{"compound": "Si at the Σ5 (001) twist grain boundary in fcc Al", "system": "substituting on the most compressed Al site, one solute atom per 0.80 nm²", "method": "DFT-r2SCAN", "remark": "this method missed its lab check", "segregation energy from a substitutional site in bulk Al (negative if bound) [eV]": -0.03}